First-principles data

crystal, symmetry, method, remark, formation energy from the elements [eV per atom]
monoclinic ZnCaSi, C2/m, DFT-HSE06, -, -0.38
hexagonal NbLuN₂, P6₃/mmc, DFT (LDA), doubtful: it includes the strain energy of another functional's geometry, -1.95